## Ti on Si's site with added H near the HfO2/SiO2/Si0.75Ge0.25(001) interface, with Si0.75Ge0.25 strained to Si, 3.2 Å below interface 1 on the Si0.75Ge0.25 side, top SiO2/Si0.75Ge0.25(001) interface
r²SCAN results
remark: one site in one model; this method missed its lab check
Ti-H bond distance, charge state -1: 1.715 Å
harmonic Ti-H stretching-mode wavenumber (q = -1): 1627 cm^-1
anharmonic ν(Ti-H), q = -1: 1572 cm^-1
harmonic Ti-D bond-stretching wavenumber, charge state q = -1: 1163 cm^-1
anharmonic fundamental Ti–²H stretch wavenumber, charge state -1: 1135 cm^-1